- short-circuited Pd(001)/PbZr0.5Ti0.5O3(001)/Pd(001) capacitor with a tetragonal P4mm film, 16 cation planes thick, ending in (Zr,Ti)O2 below and PbO above, ordered alloy, fcc Pd strained to fit the film, single domain, polarized toward the top interface, at the interface that the polarization points away from: r2SCAN+rVV10 (remark: not checked against measurements) areal density of contacts from the film's O to the electrode's Pd 12.6 per nm², shortest length of contacts from the film's O to the electrode's Pd 2.06 Å, mean length of contacts from the film's O to the electrode's Pd 2.06 Å, areal density of contacts from the film's Zr to the electrode's Pd 12.6 per nm², shortest length of contacts from the film's Zr to the electrode's Pd 3.10 Å, mean length of contacts from the film's Zr to the electrode's Pd 3.10 Å